tetragonal Sn3Ge [#115]; DFT (r2SCAN); average volume per atom 32.0 A^3/atom
monoclinic La6P5S [#12]; r2SCAN+rVV10; CIELAB lightness L* 62; colour parameter a* 1; CIE b* 3; metric chroma C*_ab 3
SrZn2Al4 [Cmmm]; DFT (r2SCAN); modulus of rigidity (G) 31.1 GPa; modulus of elasticity 80.8 GPa; Poisson's ratio 0.30; ρ_calc 4.04 g cm⁻³; bulk modulus 66.2 GPa; elastic anisotropy index Aᵁ 1.5
La2Ag3Al [Fmmm]; DFT (r2SCAN); V_zz at the Al nucleus 3.14 ×10²¹ V/m²; Al-site field-gradient asymmetry parameter 0.17; Al quadrupolar coupling constant C_Q (absolute value) 11.1 MHz; highest Al NQR frequency 3.32 MHz
AlSe [P63/mmc]; GW (G₀W₀@r2SCAN); theoretical direct band gap 3.52 eV; quasi-particle pole strength at the valence band top 0.78; renormalisation factor Z at the conduction-band minimum 0.80; theoretical band gap with SOC 2.39 eV; theoretical lowest direct energy gap with spin–orbit effects 3.51 eV
triclinic BiZrO4 [#2]; r2SCAN shifted to the HSE06 gap; theoretical absorption onset relative to the band gap 0.33 eV; optical absorption edge at 10 μm⁻¹ (direct transitions only) 2.91 eV; direct optical absorption coefficient α at λ = 589 nm 0.00 per μm; ideal solar cell efficiency η (thickness L = 0.5 μm, direct absorption) 11.6 %
tetragonal CrCo5Ga4 [#123]; DFT (r2SCAN); Ga 4p PDOS per atom integrated over occupied states 2.4; occupied Ga 4p band center relative to the Fermi level -4.51 eV
trigonal TlCrSeO6 [#149]; hybrid DFT (HSE06); theoretical direct band gap 1.18 eV
orthorhombic Ta4Mo3Rh [#47]; DFT (r2SCAN); Ta–Mo nearest-neighbor distance 2.73 Å; Ta–Rh nearest-neighbor distance 2.78 Å
orthorhombic Sc2AuZn3 [#25]; DFT (r2SCAN); maximum ρλ over the transport axes 23.7 ×10⁻¹⁶ Ω m²
tetragonal Sr2SnBi2 [#127]; r2SCAN+rVV10; V_zz at the Sr nucleus 2.39 ×10²¹ V/m²; Sr-site field-gradient asymmetry parameter 0.18; Sr quadrupolar coupling constant C_Q (absolute value) 17.7 MHz; highest Sr NQR frequency 2.94 MHz; V_zz at the Sn nucleus -19.6 ×10²¹ V/m²; Sn-site field-gradient asymmetry parameter 0.00
monoclinic Y6Sn2AsTe3 [#12]; r2SCAN+rVV10; volume-normalised absorption cross-section of a small spherical particle in water over 400–700 nm 14 μm²/μm³; volume-normalised absorption cross-section of a small spherical particle in water over 700–1350 nm 5.9 μm²/μm³